{"compound": "ordered Zr3In0.5Al0.5", "space_group": "Pm-3, No. 200", "system": "neutral antisite Al on the In sublattice, 32-atom simulation cell, with respect to the elemental phases", "method": "PBEsol", "defect formation energy [eV]": 0.05}
{"compound": "Pb4Sn2Se3Te3", "space_group": "P1, No. 1", "system": "neutral Cu interstitial, 24-atom simulation cell, with respect to the elemental phases", "method": "vdW-DF3-opt1", "remark": "doubtful: it includes the strain energy of another functional's geometry", "defect formation energy [eV]": 0.97}